First-principles data

formula, space group, system, method, result
Li2BeSiTe4, Fmm2, -, HSE12s, computed energy gap 1.47 eV
PtNi2In, I-4m2, -, PBEsol, average volume per atom 13.8 Å3/atom
MAX-phase Nb2GaC, -, uniaxial [11-20] strain of +2.4%, rev-vdW-DF2, DOS near EF (about ±0.2 eV) 0.452 states/eV per atom
La4PTe3, R-3m, -, r2SCAN, crystallographic density Dx 6.186 g/cm^3; average nearest-neighbour interatomic distance 3.146 angstrom; unit cell dimension a 4.457 angstrom; length of lattice vector c 45.37 angstrom; smallest separation between any lanthanum atom and another atom 3.012 angstrom